Task: estimate the TASK result for a regular Hf atom (as a self-trapping site) near the interface of amorphous HfO2 on amorphous In3GaZn2O8 (2.4 Å into the amorphous HfO2 from interface 1, at a site bonded to 6 O) (remark: one site in one model; one charge is only metastable; the glass itself may hold the carrier; includes a wider rearrangement of the stack; involves a charge at which the stack's own anions bond to each other; not converged with the cell's size; the same calculation in HSE06 missed its lab check).
Answer: defect level (+2/0) above E$_V$ of a-In$_3$GaZn$_2$O$_8$ -0.60 eV

Q: What does HISS give for oxygen-vacancy–sulfur complex near the interface of an amorphous Al$_2$O$_3$ film on amorphous In$_3$GaZn$_2$O$_8$ (0.4 Å into the amorphous In3GaZn2O8 from interface 1) (remark: one site in one model; a metastable level in HSE06; the passivant doesn't stay bonded at the defect; includes a wider rearrangement of the stack; an unsure charge correction; its depth differs with its charge; the same calculation in HSE06 missed its lab check)?
A: The defect level (+5/+4) above E$_V$ of a-In$_3$GaZn$_2$O$_8$ is 1.90 eV.